{"formula": "[CrO3(O2)]2- in aqueous media", "case": "tetrahedral, singlet, ligand bound by 1 O; ligand, in any protonation state: peroxide", "xc": "ωB97M-V/SMD//B3LYP-D4 with no outer waters", "WBI(Cr–O_ligand)": 0.82, "lowest Wiberg bond index (WBI) among the chromium–oxo bonds": 1.45, "largest Cr=O Wiberg bond index": 1.53}